Computed values

Within PBE+D4, monoclinic Ga7P4Sb3 [Cm] (Cm-type order, 48% pairs of dissimilar atoms) (remark: doubtful: it includes the strain energy of another functional's geometry) is found to have a formation energy of -0.21 eV atom⁻¹.

Within PBE, rhombohedral Zr3Hf2S10 [R-3m] is found to have a density of 5.188 g/cc, a mean distance to the closest neighbouring atom of 2.696 angstrom, a lattice parameter a of 4.413 angstrom, a c lattice constant of 54.16 angstrom and a mean S-site bond distance (CN = 4) of 2.704 angstrom.

rhombohedral Sn3MoS8 [R-3m] (ε_biax = +1.2% in the (0001) plane) was studied in r²SCAN, where its (0001) out-of-plane strain equals -0.510 %.

HfZr2TiN4 [C2] was studied in PW91, where its computed VBM–CBM gap equals 0.00 eV.